First-principles data

Task: estimate the r²SCAN result for Cr substituting for Ru in RuO2 [Pa-3] (1 in 8).
Answer: spin polarization near EF -2.09 % and maximum local spin moment 2.409 μ_B

Task: estimate the r²SCAN+D3(BJ) result for bromine replacing tellurium (BrTe) (site 1 of 4) in trigonal ordered InTe0.5Se0.375S0.125 [P3m1, no. 156] (1 in 12).
Answer: unit cell dimension a 4.164 Å, cell parameter along the c axis 34.43 Å, ⟨dNN⟩ (dopant site, 3-fold coordination) 2.840 Å and per-atom volume change ΔV/V0 0.272 %

Task: estimate the rVV10 result for an ultrathin sheet of monoclinic NbWSnS6 [Cm, no. 8] (2 layers).
Answer: cleaving energy 0.44 J/m²

Task: estimate the MACE-MPA-0 (machine-learned potential) result for a neutral native zinc interstitial (Zn_i) in monoclinic Na2CaZn2O4 [C2/m, no. 12] (27-atom cell, from the pure elements).
Answer: ΔEf 1.72 eV